Calculated properties

Q: What does HSE06 on r²SCAN+rVV10 geometries give for Ga-La co-doped wurtzite AlN with 12.5% Ga and 12.5% La on the cation sites (fully relaxed, single Al36Ga6La6N48 SQS) (remark: this method missed its lab check)?
A: The calculated E_gap (counting any defect levels) is 3.61 eV.

Task: estimate the r²SCAN-D4//ωB97X-D3(BJ) result for the gas-phase dissociative electron attachment e⁻ + LaCl3(CO) → LaCl3⁻ + CO (remark: not checked against measurements).
Answer: thermochemical threshold at 0 K -1.01 eV

Task: estimate the r²SCAN ΔSCF on HSE06 geometries result for an N atom (bonded to 3 Ga at 1.84 to 1.85 Å; 0.0 Å from the defect's centre; 0.9 Å into the GaN from the interface at the N face (000-1) of GaN) at an N dangling bond (backed by three Ga) (charge -1; 0.9 Å into the GaN from the interface at the N face (000-1) of GaN) in a stack of Si3N4 on the polar faces of GaN (remark: atoms' shifts narrowly missed their lab check; one small model of the interface).
Answer: ΔEB(N 1s) relative to the same atom in the defect-free system -2.41 eV

Task: estimate the r²SCAN on HSE06 geometries result for carbon incorporated on the oxygen sublattice next to lanthanum incorporated on the hafnium sublattice in ordered Hf0.5Zr0.5O2 in Pc, no. 7 (polar orthorhombic phase, Hf and Zr in alternate (001) planes, charge 0, spin 1/2, on the O site with 2 Hf and 2 Zr at a mean 2.19 Å, about C1 symmetry, nucleus: Zr with 7 O at 2.00 to 2.58 Å and 1 C at 2.15 Å, 2.15 Å from the atom with the most spin) (remark: this charge is never the stable one; the sign means little, as η is near 1).
Answer: quadrupole interaction constant eQV_zz/h for zirconium-91 -38.6 MHz

Q: What does r2SCAN meta-GGA give for an O atom (bonded to 3 In and 1 Zn; 3.12 Å from the defect) at interstitial H (charge +1; as a hydroxyl; nearest metals In at 2.4 Å, Zn at 2.4 Å, Zn at 2.5 Å, Zn at 2.6 Å and Zn at 2.7 Å) in amorphous multicomponent oxide with In, Ga and Zn cations in a mole ratio of 2:1:3 (remark: not checked against measurements; a learned potential made the glass; without the cell's charged background, about 0.2 eV higher per unit of positive charge; with the core hole its sign may differ)?
A: The initial-state O 1s core-level shift (CLS) from the mean O binding energy in the defect-free film is -0.35 eV and the initial-state O 1s core-level binding energy shift relative to the same atom in the defect-free structure is -0.02 eV.

Q: What does HSE06 + one-dimensional multiphonon theory give for P on Si's site next to P on Si's site in β-Si3N4 in P63/m (net spin 1 μB at charge -1 and 0 μB at charge -2) (remark: it has rearranged away from the named sites; one charge is never the lowest (negative U); such values missed their lab check badly, and real capture can be far faster)?
A: The direct NMP electron capture cross section, 300 K, charge state -1 is 6.8e-19 cm², the direct NMP electron capture cross section, 150 K, charge state -1 is 1e-19 cm², the direct NMP electron capture cross section, 450 K, charge state -1 is 1.5e-18 cm², the Cn (300 K, direct multiphonon capture, defect charge q = -1 before capture) is 9.3e-12 cm³/s and the thermal activation energy of σn near 300 K, electron capture at q = -1 is 0.06 eV.

Task: estimate the BEEF-vdW on rescaled rev-vdW-DF2 geometries result for the Ni_Si defect 3.4 Å beneath the Si/Ti-terminated (210) surface of TiSi (axis convention b < c < a) (remark: the same calculation in rev-vdW-DF2 missed its lab check on pure metals).
Answer: substitutional formation energy referenced to ferromagnetic solid Ni and to solid Si 0.86 eV and segregation energy relative to the equivalent site 5.0 Å below the surface (negative if this site is favored) -0.05 eV

Q: What does r2SCAN meta-GGA give for Ga-site Cu at the Ga core of the 90° Lomer dislocation in GaAs in F-43m, no. 216 (Burgers vector 1/2⟨110⟩, line along ⟨110⟩, glide plane (001), core structure: 5/7 ring, one defect per 16.0 Å of line) (remark: not checked against measurements; includes the potential of a charged line, which depends on the cell; the crystal between the cell's cores is strongly sheared)?
A: The ε(0/-1) − E_VBM,bulk at the core is 0.34 eV.

Task: estimate the HSE06 hybrid DFT result for nitrogen incorporated on the oxygen sublattice next to niobium incorporated on the zirconium sublattice in monoclinic ZrO2 (charge +1, spin 1/2, on the O site with 3 Zr at a mean 2.09 Å, about C1 symmetry, nucleus: Zr with 6 O at 2.06 to 2.25 Å and 1 N at 2.19 Å, 2.19 Å from the atom with the most spin) (remark: this charge is never the stable one).
Answer: spin-up minus spin-down electron count in the atom's Voronoi cell 0.001 electrons, integrated s spin density inside the atomic PAW sphere -0.002 electrons, atomic d spin population ρd (PAW sphere) -0.003 electrons and f-projected spin magnetization within the atom's PAW sphere 0.001 electrons

Q: What does DFT-LDA give for Y/P co-substituted rutile TiO2 (1 Y and 1 P per 16 f.u., each replacing one Ti) (lowest-energy arrangement identified, unstressed, P1, a ≤ b in the ideal rutile setting, single-domain constant-strain response at 0 K) (remark: the same calculation in r2SCAN+rVV10 missed its lab check; the rutile cell can't hold a distortion that may lower it; the cell is polar, so this may be a frozen ferroelectric's response; undoped rutile TiO2 comes out much too soft)?
A: The lowest principal static dielectric constant is 98.0, the middle eigenvalue of the static dielectric tensor is 121 and the ε_static (largest eigenvalue) is 167.

Q: What does PBEsol on r²SCAN geometries give for Sc migration by the vacancy mechanism in CuAl2 in I4/mcm (on Al's site, paired with a vacancy of Al) (remark: the same calculation in r2SCAN missed its lab check; an upper bound)?
A: The Q at fixed vacancy concentration is 0.51 eV.

Task: estimate the r2SCAN meta-GGA result for an O atom (bonded to 3 Ga; 3.75 Å from the defect) at interstitial H (charge +1; as a hydroxyl; nearest metals Zn at 2.3 Å, Ga at 2.4 Å, Ga at 2.9 Å, Zn at 3.0 Å and Ga at 3.1 Å) in amorphous ternary oxide containing gallium and zinc in a mole ratio of 2 to 1 (remark: such values missed their lab check; a learned potential made the glass; includes a lasting rearrangement of the glass).
Answer: ¹⁷O quadrupole coupling constant (C_Q) 5.24 MHz and quadrupole asymmetry parameter η 0.43

Q: What does transition-state theory with Eckart tunneling on ωB97M-V//ωB97X-D3(BJ) give for Al(C2H5)(OH)2 + H2O → Al(OH)3 + C2H6 (gas-phase protonolysis) (remark: this method missed its lab check on rates)?
A: The log10 P_rxn (per collision, T = 100 °C, high-pressure limit) is -4.2, the log10 P_rxn (per collision, T = 200 °C, high-pressure limit) is -4.2, the log10 P_rxn (per collision, T = 300 °C, high-pressure limit) is -4.2 and the log10 P_rxn (per collision, T = 400 °C, high-pressure limit) is -4.1.

Task: estimate the ωB97M-V/C-PCM//B3LYP-D4 with no outer waters and a literature proton hydration energy result for the acid dissociation [Ag(NO3)(H2O)3] ⇌ [Ag(NO3)(OH)]⁻ + H⁺ + 2 H2O in water (ligand, in any protonation state: nitrate) (remark: the same calculation in ωB97M-V/SMD missed its lab check).
Answer: pKa (25 °C) 10.7

Task: estimate the r²SCAN+rVV10 result for a C atom (in C5HF6O2; bonded to H and 2 C) of reacted hexafluoroacetylacetone (enol) (split into C5HF6O2 (on Zn) and H (on O)) on bare wurtzite ZnO(10-10) (coverage 0.75 per nm²) (remark: other products may be lower).
Answer: carbon–hydrogen bond length 1.08 Å, shortest C–C bond length 1.39 Å, largest bond length d(C–C) 1.40 Å and Δz above the uppermost heavy atom of the adsorbate-free surface 2.9 Å

Task: estimate the r2SCAN meta-GGA result for a chlorine interstitial in Nb2N in P-31m, no. 162 (lowest-energy site, Cl kicks out N and occupies its site, Cl coordinated by 6 Nb and 1 N, host N displaced off-lattice).
Answer: lowest of the three local vibrational mode energies of Cl (host atoms fixed) 43 meV, Cl vibrational energy ħω (middle of three modes, frozen host lattice) 43 meV and ħω_max of the three Cl modes (fixed host) 45 meV